## SrMgZn4 [P6/mmm]
r2SCAN+SOC results
volume: 20.5 Å³ per atom

## MoOBr2Cl2 [P1, triclinic]
vdW-DF3-opt2 results
volume: 24.0 Å³ per atom